Computed values

[HISS] H-decorated V_Ga near the Al2SiO5/GaN(0001) interface, in the GaN, 3.5 Å away from interface 1 with Al2SiO5, gallium face (0001) (remark: one site in one model; the defect moves or rebonds away from this site; includes a wider rearrangement of the stack; an unsure charge correction; the same calculation in HSE06 missed its lab check): E_t − E_v (+4/+3), GaN = 0.92 eV, E_t − E_v (+3/+2), GaN = 2.05 eV, E_t − E_v (+3/-1), GaN = 1.97 eV